Computed values

With SOGGA11, we obtain for C6H8Cl6Cu2N4 (P-1) (remark: not the ground state) a largest local spin magnetic moment μ_spin of 0.535 μ_B. Calculations on PbHg3S2Se2 (Pmm2) (Aem2 order) with PET-OMAD-S (machine-learned potential) yield a mean atomic volume of 29 Å3/atom.